DFT results

r2SCAN+rVV10 gives P63/mmc Lu(0001) on P-3m1 Ac2O3(0001) a shortest film–substrate distance of 2.13 Å and an interface dipole of 2.24 eV. r2SCAN+rVV10 predicts that Au(100) (Fm$\bar{3}$m) on top of LaSeF(10$\bar{1}$0) (P6$_3$/mmc) has a shortest film–substrate distance of 2.58 Å and an interface dipole of 0.649 eV. r2SCAN+rVV10 gives Fm-3m CoO(100) on Fd-3m CoCr2O4(100) a shortest film–substrate distance of 1.92 Å and an interface dipole of -1.55 eV. r2SCAN+rVV10 predicts that Fm-3m Au(100) on F-43m ZnTe(100), fit 2 has a shortest film–substrate distance of 2.56 Å and an interface dipole of 0.562 eV. r2SCAN+rVV10 predicts that TiGe$_2$(010) (Fddd) on top of Al$_4$C$_3$(0001) (R$\bar{3}$m) has a shortest film–substrate distance of 2.11 Å and an interface dipole of 0.995 eV. r2SCAN+rVV10 gives TiRe(110) (Pm$\bar{3}$m) on top of Cu$_3$VSe$_4$(110) (P$\bar{4}$3m) a shortest film–substrate distance of 2.45 Å and an interface dipole of -0.960 eV. r2SCAN+rVV10 predicts that Mg(10$\bar{1}$1) (P6$_3$/mmc) on top of FeF$_2$(101) (P4$_2$/mnm) has a shortest film–substrate distance of 1.93 Å and an interface dipole of -0.152 eV. r2SCAN+rVV10 gives NbIr$_3$(110) (Pm$\bar{3}$m) on top of MgTe$_2$(110) (Pa$\bar{3}$) a shortest film–substrate distance of 2.56 Å and an interface dipole of -0.0194 eV. r2SCAN+rVV10 predicts that ErMg(111) (Pm$\bar{3}$m) on top of AcCl$_3$(10$\bar{1}$0) (P6$_3$/m) has a shortest film–substrate distance of 2.54 Å and an interface dipole of -0.381 eV. r2SCAN+rVV10 gives CoPt(101) (P4/mmm) on top of GeF$_2$(101) (P2$_1$2$_1$2$_1$) a shortest film–substrate distance of 2.16 Å and an interface dipole of 0.844 eV. r2SCAN+rVV10 predicts that Al(111) (Fm$\bar{3}$m) on top of Sr$_3$BiN(110) (Pm$\bar{3}$m) has a shortest film–substrate distance of 3.04 Å and an interface dipole of 2.11 eV. r2SCAN+rVV10 predicts that V$_3$B$_4$(112) (Immm) on top of CaAgAs(0001) (P$\bar{6}$2m), fit 2 has a shortest film–substrate distance of 2.09 Å and an interface dipole of 2.11 eV. r2SCAN+rVV10 predicts that C(0001) (P6$_3$/mmc) on top of CsICl$_2$(01$\bar{1}$2) (R$\bar{3}$m), fit 3 has a shortest film–substrate distance of 3.20 Å and an interface dipole of -0.195 eV. r2SCAN+rVV10 gives Sr$_3$GeO(010) (Pnma) on top of SiO$_2$(01$\bar{1}$1) (P3$_2$21) a shortest film–substrate distance of 1.60 Å. r2SCAN+rVV10 gives Fm-3m Al(110) on Fm-3m K2Pt(110), fit 3 a shortest film–substrate distance of 2.41 Å and an interface dipole of 2.05 eV. r2SCAN+rVV10 gives P21/m Ta2Se3(10-1) on I4/mmm Ba2ZnN2(101) a shortest film–substrate distance of 3.21 Å and an interface dipole of 3.04 eV.